Calculated properties

Cr3Ir in Pm-3n, Li substituting for Ir, 1 in 8 / HSE06 / N(E) within ~0.4 eV of EF: 0.771 states/eV per atom
N5TaY4 in I4, no. 79, As-for-N substitution (As_{N}) (6-fold site), 1 in 20 / r2SCAN / substitution energy: 3.27 eV